Computed values

r2SCAN+rVV10 gives MgInGaSe4 [I-4] an electron mass (in the ab plane) of 0.20 m_e and an electron mass (along c) of 0.26 m_e.
r2SCAN+rVV10 predicts that NpH2Br8 [C2/m] has an electron mass (along a) of 2.6 m_e and an electron mass (along b) of 7.1 m_e.
DFT-r2SCAN predicts that Cs2(HF)(HF2)Cl [Fmm2] has an electron mass (along c) of 0.45 m_e, an electron mass (along b) of 0.48 m_e and an electron mass (along a) of 0.56 m_e.
r2SCAN+rVV10 predicts that Bi2AlS4Cl [C2/m] has an electron mass (along b) of 0.25 m_e, an electron mass (at 12° from [10−1]) of 0.41 m_e and an electron mass (at 7° from [101]) of 0.68 m_e.
r2SCAN+rVV10 predicts that HgIn5Br6 [C2/m] has an electron mass (along [101]) of 0.35 m_e, an electron mass (at 11° from [10−1]) of 2.4 m_e and an electron mass (along b) of 2.8 m_e.
DFT-r2SCAN predicts that Na2NpMoO6 [P21/c] has an electron mass (at 10° from [10−1]) of 0.96 m_e, an electron mass (along b) of 1.0 m_e and an electron mass (at 26° from the normal to the ab plane) of 1.2 m_e.
DFT-r2SCAN predicts that Pb2(CN2)Cl2 [C2/m] has an electron mass (along b) of 0.48 m_e, an electron mass (at 5° from [101]) of 0.53 m_e and an electron mass (at 9° from [10−1]) of 2.1 m_e.
r2SCAN+rVV10 predicts that C8H6Cl2HgN4 [P2/c] has an electron mass (along b) of 2.0 m_e, an electron mass (at 5° from c) of 5.0 m_e and an electron mass (at 5° from the normal to the bc plane) of 17 m_e.
r2SCAN+rVV10 gives Ba8P5I [I-4] an electron mass (in the ab plane) of 1.0 m_e and an electron mass (along c) of 0.33 m_e.
DFT-r2SCAN predicts that Bi2CdPtO6 [R3] has an electron mass (in the ab plane) of 0.64 m_e and an electron mass (along c) of 0.67 m_e.
r2SCAN+U predicts that Cu2NiTeO6 [I2_12_12_1] has an electron mass (along a) of 5.9 m_e, an electron mass (along c) of 6.2 m_e and an electron mass (along b) of 6.2 m_e.
r2SCAN+rVV10 predicts that C2H5BrN6PbS [P2_1/c] has an electron mass (at 19° from the normal to the ab plane) of 2.1 m_e, an electron mass (along b) of 2.4 m_e and an electron mass (at 19° from a) of 5.0 m_e.
DFT-r2SCAN gives GdScO3 [Imma] an electron mass (along a) of 16 m_e and an electron mass (along b) of 21 m_e.
r2SCAN+rVV10 gives C24H38N2O4 [P-1] an electron mass (at 12° from the normal to the ac plane) of 21 m_e and an electron mass (at 15° from [101]) of 38 m_e.
r2SCAN+rVV10 predicts that C11H15N3O7 [P-1] has an electron mass (along a) of 3.6 m_e.
r2SCAN+rVV10 gives Hg2As3Br [C2/c] an electron mass (at 4° from [101]) of 0.27 m_e, an electron mass (along b) of 0.37 m_e and an electron mass (at 5° from [10−1]) of 0.57 m_e.